DFT results

[PBEsol] TaPt6Al (#123), neutral vacancy on the Al sublattice (V_Al), 32-atom cell, from the pure elements: formation energy = 2.8 eV
[r²SCAN] Ti3AsSe3 (#176), (0001)-oriented surface, 3.5 Å film: ionization energy = 5.2 eV
[HSE06] CoSn4 (#125), (101)-oriented surface, 8.3 Å film: computed band gap = 0.0 eV
[vdW-DF-cx] Lu2MoWN6 (#146) (remark: doubtful: it includes the strain energy of another functional's geometry): energy of mixing from LuWN3 and LuMoN3 in the R3c structure = 2.051 meV/atom
[r²SCAN] Ag3Zn3In (#176), (0001)-oriented surface, 4.6 Å film: computed band gap = 0.0 eV
[v2-sregTM] GdSn2 (Cmcm): density of states within about 0.2 eV of the Fermi level = 0.483 states/eV per atom, spin polarisation near the Fermi level = -11.91 %, largest spin moment on one atom = 6.856 μB
[r²SCAN] RhAu2Zn3 (#123): lattice constant a = 3.030 Å, lattice constant c = 9.719 Å, density = 12.90 g/cm³, mean distance to the nearest neighbour = 2.661 Å, shortest distance between two atoms = 2.582 Å
[LDA] α-Mg2C3, In substituting for Mg (In_Mg), 1 in 16 (remark: doubtful: it includes the strain energy of another functional's geometry): substitution energy = 2.9 eV
[r²SCAN] TiNbCo2Cu (#26): density = 7.969 g/cm³, mean distance to the nearest neighbour = 2.436 Å, lattice constant a = 2.931 Å, lattice constant b = 6.751 Å, lattice constant c = 6.787 Å, mean distance from Ti to its 6 nearest neighbours = 2.469 Å
[rSCAN] Sr2Zn3InGe4 (P-4m2) (remark: doubtful: it includes the strain energy of another functional's geometry): formation energy = -0.4 eV per atom
[PET-OMat-S (machine-learned potential)] Sc2InGa4AlAs8 (#6): shear modulus (Hill average) = 20.42 GPa, Young's modulus (Hill average) = 54.50 GPa, highest zone-centre vibration of the computed cell = 334.6 cm⁻¹, energy of mixing from In3Ga4AlAs8 and Sc3Ga4AlAs8 in the Pm structure = 6.304 meV/atom, Poisson's ratio (Hill average) = 0.335, longitudinal speed of sound in a polycrystal = 4.293 km/s
[HSE06] ScPdGa, (001)-oriented film, about 8 Å thick, with In for the outermost Ga: work function = 4.4 eV